Calculated properties

1. CH3CH2I adsorbed on Mo(110) precovered with 2.3 (Cp) per nm², 1.75 nm² cell: rev-vdW-DF2 (remark: this method missed its lab check on clean surfaces; the clean surface's cell may differ in width) ΔΔE_ads vs. clean surface (positive = weaker binding) 0.09 eV
2. SiH3CH3 adsorbed on Ni-terminated δ-Ni2Si(100) (axes b < a < c) precovered with 13.4 Si per nm², 1.05 nm² cell: RPBE//rev-vdW-DF2 (remark: the same calculation in rev-vdW-DF2 missed its lab check on clean surfaces; it may split as it lands; it binds differently on the clean surface) ΔΔE_ads vs. clean surface (positive = weaker binding) 1.24 eV
3. SiH3Cl adsorbed on I-precovered (5.9 nm⁻²) Si-terminated Mo3Si(110), simulation cell of 1.35 nm² in the surface plane: RPBE//rev-vdW-DF2 (remark: the same calculation in rev-vdW-DF2 missed its lab check on clean surfaces; it binds differently on the clean surface) ΔΔE_ads vs. clean surface (positive = weaker binding) 1.01 eV
4. Rh(EtCp)(cod) adsorbed on Rh(211) precovered with 7.9 O per nm², 1.78 nm² cell, cod: 1,5-cyclooctadiene: optB88-vdW//rev-vdW-DF2 (remark: the same calculation in rev-vdW-DF2 missed its lab check on clean surfaces; an adsorbate's ring lies on the surface, and has nearly left its metal; an adsorbed state may be short-lived; the clean surface was searched harder than the layer; it binds differently on the clean surface) ΔΔE_ads vs. clean surface (positive = weaker binding) 1.33 eV
5. N2(ads) on Ru(0001) at a preadsorbed dmpd coverage of 1.3 nm⁻², 1.59 nm² cell, dmpd: 2,4-dimethylpentadienyl: rev-vdW-DF2 (remark: this method missed its lab check on clean surfaces; the clean surface's cell may differ in width) ΔΔE_ads vs. clean surface (positive = weaker binding) 0.00 eV
6. NH2 adsorbed on Ir(111) precovered with 1.9 hfac per nm², 1.61 nm² cell, hfac: hexafluoroacetylacetonate: RPBE//rev-vdW-DF2 (remark: the same calculation in rev-vdW-DF2 missed its lab check on clean surfaces; the layer rearranges into a higher form than its reference, and a lower one may exist; the clean surface's cell may differ in width) ΔΔE_ads vs. clean surface (positive = weaker binding) 0.33 eV
7. SiH3CH3 adsorbate on the Si termination of TiSi2(111) (C54 structure) with an existing iodine adlayer of 5.9 atoms nm⁻², simulation cell of 1.36 nm² in the surface plane: r2SCAN+rVV10//rev-vdW-DF2 (remark: the same calculation in rev-vdW-DF2 missed its lab check on clean surfaces; the layer has a lower arrangement that the search missed; it binds differently on the clean surface) ΔΔE_ads vs. clean surface (positive = weaker binding) 0.17 eV
8. SiH2I2(ads) on (Ni,Si)-terminated NiSi(111) with I preadsorbed at 5.2 nm⁻², simulation cell of 1.16 nm² in the surface plane: RPBE//rev-vdW-DF2 (remark: the same calculation in rev-vdW-DF2 missed its lab check on clean surfaces; it may split as it lands; an adsorbed state may be short-lived; it binds differently on the clean surface) ΔΔE_ads vs. clean surface (positive = weaker binding) 0.07 eV
9. SiH2Cl* on acac-precovered CoSi(100) (mixed Co–Si termination, 2.6 acac ligands/nm²), 1.56 nm² cell, acac: acetylacetonate: rev-vdW-DF2 (remark: this method missed its lab check on clean surfaces; the clean surface's cell may differ in width) ΔΔE_ads vs. clean surface (positive = weaker binding) 0.75 eV
10. adsorbed Ru(CO)4 on the mixed Ru/Si-terminated (110) surface of CsCl-type RuSi with a precoverage of 5.1 Cl atoms per nm², simulation cell of 0.97 nm² in the surface plane: r2SCAN+rVV10//rev-vdW-DF2 (remark: the same calculation in rev-vdW-DF2 missed its lab check on clean surfaces; the layer rearranges into a higher form than its reference, and a lower one may exist; it may split as it lands) ΔΔE_ads vs. clean surface (positive = weaker binding) 0.31 eV
11. Al(CH3)3 adsorbed on Al-terminated RuAl(100) precovered with 13.0 F per nm², 1.07 nm² cell: optB88-vdW//rev-vdW-DF2 (remark: the same calculation in rev-vdW-DF2 missed its lab check on clean surfaces; the surface itself rearranges; the layer rearranges into a higher form than its reference, and a lower one may exist; it binds differently on the clean surface) ΔΔE_ads vs. clean surface (positive = weaker binding) 0.19 eV